Crystal & Symmetry & System & Functional & Remark & Result \\
\hline
O vacancy occupied by a single H atom in a-InGaZnO4 & - & q = +1, d(H–Zn) = 1.74 Å, d(H–In) = 1.83 Å, d_min(H···O) = 2.73 Å & r2SCAN meta-GGA & a learned potential made the glass; this method's wavenumbers just missed their lab check & ω_max of H (harmonic) 1561 cm^-1; net atomic charge of H from Bader analysis -0.47 e \\
the reaction Ni(CH2CHCH2)(Cp)* → Ni(cyclo[CCHCHCHCH])(CH2CHCH2)* + H* on Al/Ni-terminated NiAl(110) precovered with 3.2 I per nm² & - & 0.94 nm² cell & harmonic transition-state theory on rev-vdW-DF2 & this method missed its lab check on clean surfaces' barriers; the layer rearranges into a higher form than its reference, and a lower one may exist & log10 of the backward rate constant in site⁻¹ s⁻¹ at 300 °C and unit coverages 1.7 \\
GaN & P63mc & wurtzite structure, in shear on (10-11) along [-12-10], other stresses relaxed & r2SCAN meta-GGA & - & G (small strain) 109 GPa \\
the gas-phase oxidative addition CoCl2 + H2 → CoH2Cl2 & - & - & ωB97X-D3(BJ) & a species has a lower, rearranged form; a species is a high-lying doublet, not what would really form & S(products) − S(reactants) at 298 K and 1 bar -108.2 J/(mol K); ZPE contribution to the enthalpy of reaction 10.3 kJ mol⁻¹ \\
gaseous CF2CO & - & 10 Pa partial pressure, N2 buffer gas at 100 Pa & unimolecular rate theory on PBE0-D3(BJ) & the same calculation in ωB97M-V missed its lab check on main-group rates; faster routes may be missing & common logarithm of the upper bound to the total one-step unimolecular thermal decomposition rate in s⁻¹ at 100 °C 2.7; common logarithm of the upper bound to the total one-step unimolecular thermal decomposition rate in s⁻¹ at 200 °C 4.1; common logarithm of the upper bound to the total one-step unimolecular thermal decomposition rate in s⁻¹ at 300 °C 4.9; common logarithm of the upper bound to the total one-step unimolecular thermal decomposition rate in s⁻¹ at 400 °C 5.4 \\
polar orthorhombic (Pca21) Hf0.5Zr0.5O2 with Mg on 3.12% of the cation sites and compensating vacancies on 1.56% of the O sites & - & film orientation (111), biaxial strain -3%, one Zr16Hf15MgO63 SQS, switching path: uniform, via tetragonal & r2SCAN meta-GGA & not checked against measurements; the tetragonal structure is no minimum here, so the path may pass by others & polarization switching barrier 28.7 meV per formula unit; energy of the switched state referenced to the as-built state, dopants staying on the same sites 15.1 meV per formula unit; spontaneous polarisation along c, taken as half the switched charge 51.4 μC/cm² \\
iPrOH adsorbed on bare RuO2(110) & - & coverage 0.85 per nm², intact & r²SCAN+rVV10 & the slab's magnetism is unchecked; the slab's magnetism is probably much exaggerated & surface deformation energy 0.12 eV; energy cost of distorting the adsorbate from its free geometry to its adsorbed geometry 0.17 eV; adsorbate-slab interaction energy, excluding deformation energies -2.19 eV; non-local van der Waals contribution to the adsorption energy -0.42 eV \\
pair of neutral S and Cl atoms in vacuum & - & lowest-lying state found, classical elastic scattering, repulsive part of the interaction, vs. relative kinetic energy & scalar-relativistic CCSD(T) & not checked against measurements & momentum-transfer cross section at 100 eV 3.26 Å²; momentum-transfer cross section at 300 eV 1.85 Å²; momentum-transfer cross section at 1000 eV 0.800 Å²; momentum-transfer cross section at 3000 eV 0.342 Å² \\
4H-SiC & P6_3mc & interstitial titanium atom, 4H polytype, charge 0, spin 1, about Cs symmetry, nucleus: Si with 4 C at 1.79 to 1.99 Å and 1 Ti at 2.22 Å, 2.22 Å from the atom with the most spin, mean of 2 alike & HSE06 hybrid DFT & the ground state is unsure & net spin within the atom's Voronoi cell 0.058 electrons; PAW-sphere s spin population of the atom 0.002 electrons; p-projected spin magnetization within the atom's PAW sphere 0.011 electrons; d contribution to the site's PAW-sphere spin magnetisation 0.019 electrons \\
OH⁻ + WCl2 fragmentation channel in DEA to gaseous WCl2(OH) & - & - & ωB97M-V//ωB97X-D3(BJ) & not checked against measurements; a ground state's spin is unsure & reaction threshold energy from thermochemistry at 0 K 3.15 eV \\
MgO & - & hydrogen-hydrogen pair (H_i–H_i), charge -1, spin 1/2, about D2h symmetry, nucleus: Mg with 1 H at 2.04 Å and 6 O at 2.04 to 2.19 Å, 2.04 Å from the atom with the most spin, mean of 4 alike & PBEsol on HSE06 geometries & this charge is never the stable one & ²⁵Mg NQCC -3.94 MHz; net spin within the atom's Voronoi cell 0.014 electrons \\
SiMe4 adsorbed on a free monolayer of h-BN & - & coverage 0.74 per nm², intact & r²SCAN+rVV10 & - & smallest interatomic distance between non-bonded adsorbate H and surface B atoms 2.74 Å \\
breakdown of Ru(PF2)2 already adsorbed on ruthenium (0001) into Ru(PF2)* and PF2* & - & - & rev-vdW-DF2 & this method missed its lab check; the saddle has no imaginary mode on a rigid slab & reaction barrier measured from the adsorbed reactant 0.29 eV \\
wurtzite-structure Al0.75Sc0.25N with 8.33% of its cation sites occupied by Ga & - & +1% biaxially strained (0001) film, disorder represented by a single Al32Sc12Ga4N48 SQS, concerted polarization flip through the flat-layered hexagonal structure & DFT (PBEsol) & the same calculation in r2SCAN+rVV10 missed its lab check; real films switch at far lower fields & E_c (intrinsic, max. path slope, forward) 20.7 MV/cm; intrinsic coercive field from max. dE/dP along the path, backward switching 20.1 MV/cm \\
bare tungsten(110) & - & inhibitor layer of aniline (bound by aniline → C6H6N* + ½ H2), in-plane cell area 1.48 nm² & RPBE//r²SCAN+rVV10 & r2SCAN+rVV10 missed its lab check on layers' densities and losses; the full layer's count is a toss-up & reaction energy per newly adsorbed molecule as the surface density rises from 1.3 to 2 molecules/nm² -0.07 eV; reaction energy per newly adsorbed molecule as the surface density rises from 2 to 2.7 molecules/nm² 0.26 eV \\
amorphous Ga-Zn oxide (Ga:Zn = 1:2) & - & Zn atom (bonded to 5 O; 2.71 Å from the defect) at interstitial H (charge -1; as a hydroxyl; nearest metals Zn at 2.4 Å, Ga at 2.4 Å, Zn at 2.4 Å, Zn at 2.7 Å and Zn at 2.7 Å) & HSE06 on r²SCAN geometries & such values missed their lab check; a learned potential made the glass; metals trap two of the electrons, and in HSE06 such forms are almost never as stable as charge +1 & QCC C_Q for Zn-67 24.6 MHz \\
Bi6 supported on H-capped Si(111), with a single H atom per top-layer Si atom & - & energetically preferred 3D or upright adsorption geometry & r²SCAN+rVV10 & - & shortest intracluster Bi–Bi distance 3.00 Å; distance to the nearest surface H atom 2.79 Å; Bader net charge on the supported cluster (positive = electron-deficient) 0.11 e; m_s of the cluster (Hirshfeld, net) 0.0 μB; adhesion energy from a single-point free-cluster reference at the supported geometry (positive if bound) 0.69 eV \\
fifth transition state in the aqueous cleavage of the Si-N bond of Si(NH2)(OH)2-NHSiH3 (a cluster model of silicon nitride) by OH⁻ & - & 3 further explicit waters, etchant at 1 mol/L, associative path; at this point: Si-N breaks and H transfer & B3LYP-D4/C-PCM & - & distance between the central Si and the leaving N 2.325 Å; abs(ν_imag) 149 cm^-1 \\
S-decorated Si dangling bond with one back bond each to Ge, O and Si near the interface of the HfO2/SiO2 stack with Si0.75Ge0.25(001) coherently strained to Si & - & d = 0.6 Å into Si0.75Ge0.25, measured from interface 1 (SiO2 on the upper (001) face of Si0.75Ge0.25) & HISS & one site in one model; the site was built around H, so may be tight; a lower structure may be missing; not checked against measurements & passivation reaction energy (negative if exothermic) exchanging atoms with orthorhombic S8 (Fermi level at mid-gap of Si0.75Ge0.25) -0.86 eV; passivation reaction energy (negative if exothermic) from H2S, releasing H2 (Fermi level at mid-gap of Si0.75Ge0.25) -0.36 eV \\
SiH2(NEt2)2 adsorbed on bare Co(0001) & - & molecularly adsorbed at 0.68 per nm² & r²SCAN+rVV10 & this method missed its lab check; at best metastable, as a reacted form is lower in r2SCAN+rVV10 & energy of adsorption, negative when adsorption is favorable -3.05 eV \\
oxygen vacancy with incorporated fluorine near the interface between amorphous HfO2 and the amorphous In2O3 beneath it & - & 2.4 Å into the a-In2O3 from interface 1 & HSE06 hybrid DFT & one site in one model; a lower structure may be missing; not checked against measurements & binding energy of F relative to interstitial F at 5.8 Å into the amorphous In2O3, positive for bound, E_F at the a-In2O3 VBM -1.44 eV; F dissociation energy to interstitial F 5.8 Å into a-In2O3, E_F at mid-gap of a-In2O3 0.59 eV; binding energy versus interstitial F 5.8 Å into amorphous In2O3, positive if bound, n-type limit with E_F at the a-In2O3 CBM 1.21 eV \\
M-phase (P21/c) ZrO2 (110) film with 8 layers of metal ions and vacuum on both sides & - & F substituted for O at 2 F per O, 1 O replaced per 39 Å² on each face & r²SCAN+rVV10 & not checked against measurements; the k-mesh can miss a band edge & average bulk-based EA of the two surfaces 4.17 eV \\
SiF4 adsorbed on Mo(110) & - & - & optB88-vdW//rev-vdW-DF2 & the same calculation in rev-vdW-DF2 missed its lab check & E_ad (negative = bound) -0.29 eV; E_f [HF(g)/SiH4(g)/H2(g) reference] -5.65 eV \\
Br-covered Rh(111) (1.0 Br atoms per nm² on the terrace) & - & etch step *Rh + *Br → RhBr(g) (the Rh is an adatom, and takes Br from the terrace), 0.99 nm² slab cell & rev-vdW-DF2//r²SCAN+rVV10 & not checked against measurements; its electronic state is in doubt; r2SCAN+rVV10's magnetism here may be an artefact; the open-shell product is less sure & reaction energy including product desorption 4.45 eV; E_des(product) 4.48 eV \\
INT2 for Sc–N cleavage by H3PO4 in the ScN cluster model Sc(OH)2(H2O)-NHSc(OH)2(H2O) in aqueous solution & - & 3 further explicit waters, etchant at 1 mol/L, a path on which the metal first binds the new group; at this point: with the bond whole and a new group other than water on the metal & ωB97M-V/SMD//B3LYP-D4 & - & WBI of the Sc–N bond to the leaving group 0.44; partial charge on the central Sc from IAO population analysis 1.36 e; IAO-derived partial atomic charge on the N being displaced -1.00 e \\
dissociative (e,2e) reaction of gas-phase RuO2H leading to neutral RuO2 and the H⁺ ion & - & - & CCSD(T)//ωB97X-D3(BJ) & not checked against measurements; some of this molecule's thresholds have a large triples correction & reaction threshold energy from thermochemistry at 0 K 16.26 eV \\
the reaction MoCl5* + SiCl3* → MoCl4* + SiCl4* on Si-terminated tetragonal MoSi2(112) & - & - & harmonic transition-state theory on optB88-vdW//rev-vdW-DF2 & the same calculation in rev-vdW-DF2 missed its lab check on barriers; a lower path, on which other bonds change too, may exist; further bonds break past the saddle & log₁₀(k_1/s⁻¹), forward step, per site with θ = 1 for each adsorbed reactant, T = 200 °C -2.4; log₁₀(k_1/s⁻¹), forward step, per site with θ = 1 for each adsorbed reactant, T = 300 °C 0.2; log₁₀(k_1/s⁻¹), forward step, per site with θ = 1 for each adsorbed reactant, T = 400 °C 2.1; log10 of the backward rate constant in site⁻¹ s⁻¹ at 300 °C and unit coverages 6.8 \\
NH3 on fluorinated bixbyite In2O3(111) (3.4 bridging F/nm²) & - & molecularly adsorbed at 0.56 per nm² & rev-vdW-DF2//r²SCAN+rVV10 & not checked against measurements & energy of adsorption, negative when adsorption is favorable -1.19 eV \\
ZrF4 + Si2H6 → ZrHF3 + SiH3SiH2F (gas-phase ligand exchange) & - & - & ωB97X-D3(BJ) & - & entropy of activation at 298 K with respect to the free reactants (singlet channel, 1 bar standard state) -154.9 J/(mol K); zero-point energy of the singlet transition state relative to the separated reactants 6.9 kJ mol⁻¹ \\
periodic stack of TiO2 and HfO2 (110) layers sharing one rutile lattice & - & alternating 3 and 1 cation layers, stress-free, space group Pm, axes of the ideal rutile cell with a ≤ b & DFT-LDA & the same calculation in PBEsol on the r2SCAN+rVV10 structure missed its lab check; the rutile cell can't hold a distortion that may lower it; its symmetry isn't settled & clamped-ion permittivity ε_∞,a 6.18; clamped-ion permittivity along the b axis 6.18; c-axis electronic dielectric constant 7.46 \\
PtSi & Pnma & vacant silicon site & RPBE + defect scattering theory & not checked against measurements; the crystal distorts easily, so it may depend on the cell & isotropic average of the dilute-limit defect resistivity per at.% 17.6 μΩ cm per at.% \\
a-GaZnO (Ga:Zn = 1:5) & - & Zn atom (bonded to 4 O; 3.66 Å from the defect) at interstitial H (charge -1; as a hydroxyl; nearest metals Zn at 2.3 Å, Zn at 2.4 Å, Ga at 2.5 Å, Zn at 2.5 Å and Zn at 2.6 Å) & r2SCAN meta-GGA & not checked against measurements; a learned potential made the glass; it may ionize in a larger cell; metals trap two of the electrons, and in HSE06 such forms are almost never as stable as charge +1; includes a lasting rearrangement of the glass; without the cell's charged background, about 0.2 eV higher per unit of positive charge; with the core hole its sign may differ & initial-state contribution to the Zn 1s binding energy shift from the average over Zn atoms in the defect-free film 0.10 eV; Zn 1s BE shift (initial state only, same atom, defective minus pristine) -0.08 eV \\